DFT results

formula & space group & case & functional & remark & result \\
\hline
amorphous SiO$_{2}$ with a surface F coverage of 4.1 nm⁻² & - & etch step (*O)2SiF2 + ClF3(g) → (*O)SiF3 + *OClF2 (ClF3 breaking the Si-O back bond), reacting Si: initial d(Si-F) = 1.56, 1.58 Å, d(Si-O) = 1.60, 1.61 Å, 1.61 Å bond broken, 1.45 nm² supercell & transition-state theory on RPBE//r2SCAN+rVV10 & r2SCAN+rVV10 missed its lab check on barriers; a lower path may exist; one patch of a glass that a learned potential made; one site of one small amorphous model; the surface is metastable, as it has a lower form & log10 of the rate of crossing the barrier in s⁻¹ (from the gas at 1 Torr, per free site, 25 °C) -19.3; log10 of the rate of crossing the barrier in s⁻¹ (from the gas at 1 Torr, per free site, 250 °C) -10.8; log10 of the rate of crossing the barrier in s⁻¹ (from the gas at 1 Torr, per free site, 600 °C) -6.0 \\
bare silicon (001) surface with a 2×1 reconstruction & - & band of the symmetric Si-Cl stretch of Cl bonded to Si (mixed with the Ge-Si stretch of Si bonded to three Cl and Ge; the higher in wavenumber of 2 such; one mode per cell) at the reacting site after the step SiHCl3(g) → SiCl3* + H* (at the two atoms of one dimer (bare Si and bare Ge)), supercell cross-section 2.4 nm² & rev-vdW-DF2 & the product may have lower forms & harmonic wavenumber 489 cm-1 \\
(001)-oriented anatase TiO$_{2}$ after surface hydroxylation (4.7 × 10¹⁴ terminal OH groups/cm²) & - & N atom (bonded to H, C and N; donating an H bond to O) of intact adsorbed 1,2,4-triazole, surface coverage 0.78 nm⁻² & PBEsol ΔSCF on r2SCAN+rVV10 geometries & not checked against measurements; the real surface's full reconstruction is left out & core-level N 1s binding-energy shift (relative to N bonded to H, C and N in gaseous triazole) -0.86 eV \\
amorphous gallium zinc oxide with an atomic Ga:Zn ratio of 1:2 & - & Zn atom (bonded to 4 O; 3.26 Å from the defect) at interstitial H (charge -1; as H on metal; nearest metals Ga at 1.7 Å, Zn at 1.7 Å, Ga at 2.6 Å, Zn at 2.9 Å and Zn at 3.3 Å) & r2SCAN & such values missed their lab check; a learned potential made the glass; usually not the lowest form at this charge; the sign means little, as η is near 1 & quadrupole coupling C_Q of ⁶⁷Zn -11.5 MHz; field-gradient asymmetry η 0.97 \\
adsorbate-free Al(111) surface & - & ordered monolayer of the phosphonic acid C6H2F5O3P (R-PO(OH)2 → RPO3H* + ½ H2, R = pentafluorophenyl), 2.9 molecules/nm², 1 per cell & r2SCAN+rVV10 on rev-vdW-DF2 geometries & this kind of calculation missed its lab check; such changes were mostly too negative; a thicker slab binds a little more weakly & change in work function on coating -0.46 eV \\
wurtzite GaN & P63mc & Al on Ga's site next to interstitial Be, charge +2, Cs symmetry & HSE06 at r2SCAN's lattice & further local modes may be missing & mean distance from Be to 3 N neighbours (for the defect's Be) 1.673 Å; mean distance from Al to 2 N neighbours (for the defect's Al) 1.846 Å \\
W–O bond cleavage in WO$_{2}$(OH)-OWO$_{2}$OH (a cluster model of WO$_{3}$) by HF$_{2}$⁻ in aqueous solution & - & explicit solvation by 6 further H2O, 1 mol dm⁻³ etchant, mechanism in which the metal first coordinates the new ligand & LC-ωPBE-D3(BJ)/SMD//B3LYP-D4 & this method missed its lab check; the change with temperature is unreliable; the metal has fewer neighbors than in many solids, so may react far more easily than its film; the metal may hold too few waters; ωB97M-V's barriers on metals are below measured ones; forms with a further bridge, which can be much lower, were left out & log10 of the Eyring rate per bond in s⁻¹ (80 °C, 1 mol/L of etchant) 5.1 \\
NH$_{2}$/NH-terminated β-Si$_{3}$N$_{4}$(0001) with 6.0 NH$_{2}$ nm⁻² and 6.0 NH nm⁻² & - & C atom (in a molecule with no bond to the surface; bonded to 3 H and N; one of 8 alike) of intact adsorbed Sn(NMe2)4, surface coverage 0.67 nm⁻² & HSE06 ΔSCF on r2SCAN+rVV10 geometries & not checked against measurements & core-level C 1s binding-energy shift (relative to C bonded to 3 H and N in gaseous Sn(NMe2)4) -0.49 eV \\
ordered Ga$_{0.75}$Al$_{0.25}$P & P$\bar{4}$3m & Mo interstitial, chemically ordered alloy & DD-RSH-CAM & a lower state may be missing; a further charge may be stable; a charge may not be stable; this method missed its lab check & highest stable charge 3 e \\
ordered Sc$_{0.125}$Al$_{0.875}$N & Cm & substitutional Li impurity at the Al site, ordered alloy, Wyckoff position 2a, coordinated by 4 N at an average distance of 1.91 Å, chemical potentials referenced to the elemental phases & rev-vdW-DF2 with HSE06 band edges & a lower state may be missing; not checked against measurements & formation energy with Fermi level in mid gap 3.45 eV; most stable charge with Fermi level in mid gap -2 e \\
gas-phase proton-transfer reaction BH(CH$_{3}$)$_{2}$ + H$_{2}$ → BH$_{2}$CH$_{3}$ + CH$_{4}$ & - & - & ωB97X-D3(BJ) & - & B-H distance (new bond in the first product) 1.20 Å; B-H Mayer bond order (new bond in the first product) 0.98; Hirshfeld charge on the B in the first product 0.18 e; H-C distance (new bond in the second product) 1.10 Å; H-C Mayer bond order (new bond in the second product) 1.00 \\
amorphous gallium zinc oxide with an atomic Ga:Zn ratio of 1:5 & - & O atom (bonded to 1 Ga and 2 Zn at 1.82 to 2.04 Å), pristine structure from quench run 3 & HSE06 on r2SCAN geometries & such values missed their lab check; a learned potential made the glass; the sign means little, as η is near 1 & quadrupole coupling C_Q of ¹⁷O 4.80 MHz \\